Calculated properties

At the r2SCAN meta-GGA level, orthorhombic GeV5O12 (Cmmm) shows a formation energy of -2.47 eV/atom.